Compound; Case; Functional; Remark; Result
beta-SiC; La(C); r2SCAN meta-GGA; -; "μ_La in the PAW sphere at defect charge state q = +4 0.24 μB; μ_La in the PAW sphere at defect charge state q = +2 0.22 μB; μ_La in the PAW sphere at defect charge state q = 0 0.07 μB"
α-CaF2; La(Ca); r2SCAN meta-GGA; "the spin is unsure; this charge state isn't settled"; μ_La in the PAW sphere at defect charge state q = 0 0.29 μB